Simulation summary

| crystal | symmetry | system | method | remark | surface energy σ [J/m^2] |
|---|---|---|---|---|---|
| tetragonal Ga2CuTi(211) | P4/mmm | - | r2SCAN+rVV10 | - | 2.0 |
| LiMnAsO4 | Pnma | (121) surface | r2SCAN+U | - | 0.8 |
| orthorhombic CuNd2KS4(011) | Cmcm | - | r2SCAN | - | 0.6 |
| tetragonal ZnCdSi2As4(103) | I-4 | - | r2SCAN+rVV10 | may be polar | 0.9 |
| CaBiO3 | R3 | (2-1-13) surface | r2SCAN | may be polar | 0.8 |
| La6Ir3Ga | Amm2 | (100) surface | r2SCAN | - | 0.7 |
| KCuO2 | Cmcm | (010) surface | r2SCAN | - | 0.4 |
| Sr6In2N | Fm-3m | (100) surface | r2SCAN | - | 0.5 |